First-principles data

When the initial uptake of bis(ethylcyclopentadienyl)ruthenium after the inhibitor pivalic acid (100 Pa; a layer with a one-molecule gap in each cell wherever it stays) on uncovered Cu(111) compared with a SiOCH surrogate, methylated amorphous SiO2 carrying 2.8 Si-bound CH3 and 1.4 OH per nm² (gas-phase precursor at a pressure of 10 Pa) is calculated with transition-state theory on rev-vdW-DF2//r2SCAN+rVV10 (no better than guessing on published processes) (remark: this method missed its lab check on sticking probabilities; first steps on ideal surfaces, not a film's selectivity; one patch of a glass that a learned potential made; the slab may have a lower form; this approach missed its lab check on selectivity; uptake on Cu(111) is rough; uptake on SiOCH may be too high), the log10 of the uptake rate ratio of Cu(111) to SiOCH at 250 °C is 6.6 and the log10 of the uptake rate ratio of Cu(111) to SiOCH at 350 °C is 4.9.